With HSE06, we obtain for diffusion of interstitial Zn in Si$_2$N$_2$O in Cmc2$_1$ (path: the lowest for long-range travel along one line, charge +2) (remark: not checked against measurements) a migration barrier of 0.58 eV, a volume of migration, defined as +∂E$_m$/∂p of 11.4 Å3, a ∂E$_m$/∂ε$_{biax}$ in the (001) plane, tensile strain positive of -162 meV/% and a strain coefficient of the migration energy under uniaxial tension along [100] of 24 meV/%.
Calculations on vacancy-mediated migration of Rh in TiN in Fm$\bar{3}$m (substituting for N, as a complex with a vacant N site) with optB86b-vdW on r2SCAN geometries (remark: not checked against measurements; activation energies built on it missed their lab check) yield an activation energy for migration in three dimensions of 3.36 eV and a highest saddle-point energy for solute jumps, relative to the most stable solute–vacancy pair of 1.19 eV.
Calculations on Mg migration by the vacancy mechanism in ScAl in Pm-3m (on Sc's site, paired with a vacancy of Sc) with RPBE on r2SCAN geometries (remark: not checked against measurements; the whole cell distorts, so it may depend on the cell's size; an upper bound; activation energies built on it missed their lab check) yield an activation energy for migration in three dimensions of 1.39 eV and a highest saddle-point energy for solute jumps, relative to the most stable solute–vacancy pair of 1.19 eV.
With r²SCAN, we obtain for Si migration by the interstitial mechanism in IrO2 in P42/mnm (remark: not checked against measurements) an energy barrier for migration parallel to [001] of 1.03 eV, an activation energy for migration in three dimensions of 1.45 eV and a solution energy at the highest saddle point, relative to bulk Si of 1.36 eV.
With PBEsol on r2SCAN geometries, we obtain for vacancy-mediated migration of Ti in AlMo$_3$ in Pm$\bar{3}$n (substituting for Mo, as a complex with a vacant Mo site) (remark: not checked against measurements; an upper bound; activation energies built on it missed their lab check) an activation energy for migration in three dimensions of 3.51 eV and a highest saddle-point energy for solute jumps, relative to the most stable solute–vacancy pair of 2.92 eV.
Calculations on Mg migration by the interstitial mechanism in Mo2C in Pbcn (axes a < c < b) with PBEsol on r2SCAN geometries (remark: not checked against measurements) yield an energy barrier for migration parallel to [001] of 0.88 eV, an activation energy for migration in three dimensions of 1.98 eV and a solution energy at the highest saddle point, relative to bulk Mg of 6.58 eV.
Calculations on vacancy-mediated migration of Rh in Au in Fm$\bar{3}$m (substituting for Au, as a complex with a vacant Au site) with PBEsol on r2SCAN geometries (remark: not checked against measurements) yield an activation energy for migration in three dimensions of 1.53 eV, a highest saddle-point energy for solute jumps, relative to the most stable solute–vacancy pair of 1.53 eV and an impurity–vacancy binding energy (positive if attractive) of 0.00 eV.
With r²SCAN, we obtain for diffusion of the interstitial F along the (011) twin boundary in MnP-type NiSi (remark: not checked against measurements; some host atoms leave their sites in the lowest form) a barrier height for diffusive migration along [100] of 0.86 eV and a barrier height for diffusive migration along [01$\bar{1}$] of 0.71 eV.
Calculations on vacancy-mediated migration of vanadium in AlOs in Pm$\bar{3}$m (substituting for Al, as a complex with a vacant Al site) with RPBE on r2SCAN geometries (remark: not checked against measurements; a lower, disordered structure isn't counted; activation energies built on it missed their lab check) yield an activation energy for migration in three dimensions of 4.34 eV and a highest saddle-point energy for solute jumps, relative to the most stable solute–vacancy pair of 4.34 eV.
Calculations on diffusion of the pair of substitutional Sb and a vacancy on Si sites along the (101) twin boundary in C54 TiSi2 (taking a as the shortest and c as the longest cell axis) with r²SCAN (remark: not checked against measurements) yield a barrier height for diffusive migration along [010] of 2.04 eV, a barrier height for diffusive migration along [$\bar{1}$01] of 1.77 eV, a lowest activation energy for migration along the boundary minus that in the bulk of 0.88 eV and a migration barrier in the easiest direction minus the bulk's, plus the segregation energy of -0.29 eV.
Calculations on vacancy-mediated migration of Cr in VN in P$\bar{6}$m2 (substituting for V, as a complex with a vacant V site) with PBEsol on r2SCAN geometries (remark: not checked against measurements; activation energies built on it missed their lab check) yield a migration energy in the (001) plane of 2.90 eV, an upper limit on the migration energy for diffusion in all three dimensions of 3.13 eV and a highest saddle-point energy for solute jumps, relative to the most stable solute–vacancy pair of 3.13 eV.
With GGA-PBEsol, we obtain for diffusion of the interstitial O along the coherent interface of C54 TiSi2(001) with O-terminated α-quartz SiO2(0001) (SiO$_2$ strained -2.9% and -3.4% to fit a 1:1 ratio of surface cells at 0.1° rotation, in the setting with a shortest and c longest) (remark: the same calculation in r2SCAN missed its lab check; an idealized interface) a barrier height for diffusive migration along [110] of 1.39 eV, a migration activation energy in-plane, at right angles to [110] of 1.39 eV, a lowest activation energy for migration along the boundary minus that in the bulk of 1.04 eV and a migration barrier in the easiest direction minus the bulk's, plus the segregation energy of -1.63 eV.
With optB86b-vdW on r2SCAN geometries, we obtain for Co migration by the vacancy mechanism in ZrSi2 in Cmcm (on Zr's site, paired with a vacancy of Zr, axes c < a < b) (remark: not checked against measurements; activation energies built on it missed their lab check) an energy barrier for migration parallel to [100] of 3.58 eV, an upper bound on the migration barrier within the (010) plane of 3.71 eV, an upper limit on the migration energy for diffusion in all three dimensions of 5.15 eV and a highest saddle-point energy for solute jumps, relative to the most stable solute–vacancy pair of 2.52 eV.
With PBEsol on r2SCAN geometries, we obtain for Ag migration by the vacancy mechanism in MoP in P-6m2 (on P's site, paired with a vacancy of P) (remark: not checked against measurements; activation energies built on it missed their lab check) a migration energy in the (001) plane of 1.78 eV, an upper limit on the migration energy for diffusion in all three dimensions of 4.50 eV and a highest saddle-point energy for solute jumps, relative to the most stable solute–vacancy pair of 1.56 eV.
Calculations on diffusion of the Ge interstitial or interstitialcy along the Σ13 (510)[001] symmetric tilt grain boundary in diamond-cubic Si (with charge 0) with r²SCAN (remark: not checked against measurements) yield a barrier height for diffusive migration along [001] of 0.88 eV, a barrier height for diffusive migration along [1$\bar{5}$0] of 1.05 eV, a lowest activation energy for migration along the boundary minus that in the bulk of 0.42 eV and a migration barrier in the easiest direction minus the bulk's, plus the segregation energy of -1.44 eV.
With RPBE, we obtain for diffusion of the pair of substitutional Cu and a vacancy on Si sites in bulk fluorite CoSi2 (remark: not checked against measurements) a migration energy of 1.53 eV.
With HSE06, we obtain for As migration by the interstitial mechanism in cubic Sc2O3 in Ia-3 (path: the lowest for long-range travel, charge -1) (remark: not checked against measurements) a migration barrier of 1.21 eV, a volume of migration, defined as +∂E$_m$/∂p of 3.9 Å3, a strain derivative of the migration barrier for biaxial strain in the (001) plane (tensile positive), minimum over orientations of -202 meV/%, a biaxial strain sensitivity of the activation energy for migration, (001) plane, tension positive, signed maximum over orientations of 31 meV/%, a minimum strain derivative of the migration barrier over orientations, uniaxial stress along [110] (tensile strain positive) of -111 meV/% and a (∂E$_m$/∂ε)_max over orientations, uniaxial stress along [110], tension positive of 50 meV/%.
With optB86b-vdW on r2SCAN geometries, we obtain for diffusion of interstitial Fe in TiC in Fm$\bar{3}$m (remark: not checked against measurements) an activation energy for migration in three dimensions of 0.66 eV and a solution energy at the highest saddle point, relative to bulk Fe of 6.48 eV.
With optB86b-vdW on r2SCAN geometries, we obtain for Mg migration by the vacancy mechanism in RhAl in Pm-3m (on Al's site, paired with a vacancy of Al) (remark: not checked against measurements; activation energies built on it missed their lab check) an activation energy for migration in three dimensions of 2.03 eV and a highest saddle-point energy for solute jumps, relative to the most stable solute–vacancy pair of 2.03 eV.
Calculations on Sb migration by the interstitial mechanism in Ti2AlC in P63/mmc with r²SCAN (remark: not checked against measurements) yield a migration energy in the (001) plane of 1.38 eV, an upper limit on the migration energy for diffusion in all three dimensions of 9.43 eV and a solution energy at the highest saddle point, relative to bulk Sb of 1.41 eV.
Calculations on diffusion of interstitial Cr in zinc blende GaAs in F$\bar{4}$3m (path: the lowest for long-range travel, charge +1) with GGA-PBEsol yield a migration barrier of 0.46 eV.
Calculations on vacancy-mediated migration of vanadium in HfB$_2$ in P6/mmm (substituting for Hf, as a complex with a vacant Hf site) with PBEsol on r2SCAN geometries (remark: not checked against measurements; activation energies built on it missed their lab check) yield a migration energy in the (001) plane of 6.19 eV, an upper limit on the migration energy for diffusion in all three dimensions of 9.04 eV and a highest saddle-point energy for solute jumps, relative to the most stable solute–vacancy pair of 5.61 eV.
Calculations on vacancy-mediated migration of Ru in Ni$_2$Si in Pnma (at a Ni lattice site with a paired Ni vacancy, cell axes ordered b < a < c) with optB86b-vdW on r2SCAN geometries (remark: not checked against measurements; activation energies built on it missed their lab check) yield an energy barrier for migration parallel to [010] of 1.44 eV, an upper bound on the migration barrier within the (100) plane of 2.21 eV, an upper limit on the migration energy for diffusion in all three dimensions of 2.54 eV and a highest saddle-point energy for solute jumps, relative to the most stable solute–vacancy pair of 1.44 eV.
With r²SCAN, we obtain for diffusion of the interstitial H in bulk NiSi2 (remark: this method missed its lab check) a migration energy of 0.28 eV.
With r²SCAN, we obtain for diffusion of the pair of substitutional Pt and a vacancy on Ni sites in bulk CsCl-type NiAl (remark: not checked against measurements) a migration energy of 3.06 eV.
With GGA-PBEsol, we obtain for Nb-vacancy-assisted migration of Nb-site Pd in Nb in Im$\bar{3}$m (path: the lowest for long-range travel) (remark: an unconfirmed saddle) a migration barrier of 1.12 eV.
With RPBE on r2SCAN geometries, we obtain for vacancy-mediated migration of Rh in Ta$_2$C in P$\bar{3}$m1 (substituting for Ta, as a complex with a vacant Ta site) (remark: not checked against measurements; activation energies built on it missed their lab check) a migration energy in the (001) plane of 3.15 eV, an upper limit on the migration energy for diffusion in all three dimensions of 5.29 eV and a highest saddle-point energy for solute jumps, relative to the most stable solute–vacancy pair of 2.88 eV.
With r²SCAN, we obtain for vacancy-mediated migration of Fe in TaN in P$\bar{6}$m2 (substituting for N, as a complex with a vacant N site) (remark: not checked against measurements; a lower path may be missing; activation energies built on it missed their lab check) a migration energy in the (001) plane of 4.37 eV, an upper limit on the migration energy for diffusion in all three dimensions of 6.29 eV and a highest saddle-point energy for solute jumps, relative to the most stable solute–vacancy pair of 2.66 eV.
Calculations on diffusion of interstitial Pt in Mo$_3$Si in Pm$\bar{3}$n with RPBE on r2SCAN geometries (remark: not checked against measurements; a lower, disordered structure isn't counted) yield an activation energy for migration in three dimensions of 1.37 eV and a solution energy at the highest saddle point, relative to bulk Pt of 6.68 eV.
With RPBE, we obtain for a single Si adatom on R$\bar{3}$m CaSi$_2$(11$\bar{2}$0) with mixed Ca/Si termination (surface atoms repositioned to the most stable arrangement identified in the cell of the ideal termination) (remark: the same calculation in r2SCAN missed its lab check on pure metals' adatoms; a lower path may exist; may depend on the cell's size; uses lower magnetic states in which it wasn't relaxed; this form of the face wouldn't be stable in equilibrium) an E$_{m∥}$, migration barrier in the [1$\bar{1}$0] direction of 0.68 eV, a diffusion barrier E$_m$ perpendicular to [1$\bar{1}$0] of 0.96 eV and an E$_m$ across [1$\bar{1}$0] (from the lowest metastable state on the path) of 0.88 eV.
With RPBE on r2SCAN geometries, we obtain for Ga migration by the interstitial mechanism in TaSi2 in P6222 (remark: not checked against measurements) an energy barrier for migration parallel to [001] of 0.61 eV, an activation energy for migration in three dimensions of 0.66 eV, a solution energy at the highest saddle point, relative to bulk Ga of 4.96 eV, a relative energy of the true interstitial configuration, referenced to the most stable configuration with the atom on a host site of 0.22 eV and a direct interstitial hopping barrier (no intermediate substitutional configuration) of 1.40 eV.
With PBEsol on r2SCAN geometries, we obtain for vacancy-mediated migration of Zn in ZrB$_2$ in P6/mmm (substituting for Zr, as a complex with a vacant Zr site) (remark: not checked against measurements; activation energies built on it missed their lab check) a migration energy in the (001) plane of 4.59 eV, an upper limit on the migration energy for diffusion in all three dimensions of 8.40 eV and a highest saddle-point energy for solute jumps, relative to the most stable solute–vacancy pair of 0.13 eV.